Computed values

Formula, Symmetry, Theory, Remark, Energy of mixing from RuNi5 and RuPt5 in the Amm2 structure [meV/atom]
RuNiPt4, Amm2, r²SCAN, "doubtful: a missing or small moment may come from starting with too little spin, or none", -82.21